Computed values

We ran r²SCAN, of the electrons alone, at long wavelengths on LiCd$_{2}$AlTe$_{4}$ (Pmn2$_{1}$, No. 31) and found that its birefringence magnitude is 0.039 and its RI is 2.524. When Ca5In6Al9 (R-3m) is calculated with r²SCAN, the ratio of the second-largest to the largest principal plasma energy is 0.99, the solar absorptivity of a planar surface is 21 %, the daylight transmittance at a film thickness of 10 nm is 16 %, the LSPR quality factor −ε′/ε″ (λ = 532 nm) is 1.66, the reflectance R at λ = 532 nm is 82 % and the 532 nm reflectivity contrast between light polarizations is 1 points. When Cs$_{2}$Te$_{2}$ (Pbam, No. 55) (temperature: 600, bands: hse06, doping: 21) is calculated with r²SCAN's bands fitted to HSE06's (with spin-orbit coupling), the E$_{g}$ used (HSE06+SOC, < 0 for band overlap) is 1.74 eV. We ran r²SCAN on Ti$_{3}$CN$_{2}$ (Immm, No. 71) and found that its room-temperature resistivity is 15.3 μΩ·cm. We ran r²SCAN on AlSi$_{2}$ON$_{3}$ (P2$_{1}$/m, No. 11) and found that its B$_{0}$ is 218 GPa. When Sr$_{2}$CuTaO$_{6}$ (C2/m, No. 12) is calculated with r²SCAN+U with independent particles and r²SCAN+U's gap, at long wavelengths, the independent-particle birefringence Δn in the long-wavelength limit is 0.031 and the long-wavelength refractive index (IPA) is 2.86. When a (10-14) slab of Dy$_{3}$Er$_{3}$Pb$_{2}$B$_{2}$ (R-3m, No. 166) is calculated with r²SCAN, the vacuum work function is 2.53 eV. We ran GGA-PBEsol on ScIr2Al (Fm-3m) and found that its shear modulus is 116 GPa and its Young's modulus is 294 GPa. We ran r²SCAN on Li$_{2}$Si$_{2}$O$_{5}$ (Aem2, No. 39) and found that its r2SCAN-BTE phonon thermal conductivity at 300 K, maximised over all directions is 14.50 W/mK. When a (0001) slab of LiTi$_{3}$S$_{4}$ (P-3m1, No. 164) is calculated with r²SCAN, the vacuum work function is 1.99 eV. When ZrO$_{2}$ (Pbcn, No. 60) is calculated with HSE, the calculated band gap is 5.96 eV. In experiments on ZrO2 (phase not stated), the band gap is 5.8 eV (indirect). We ran r²SCAN on Ta$_{3}$Mn (P4/mmm, No. 123) and found that its mass density is 15.36 g/cm^3, its energy of cohesion is 6.79 eV atom⁻¹ and its density of states at the Fermi level is 0.608 per eV per atom.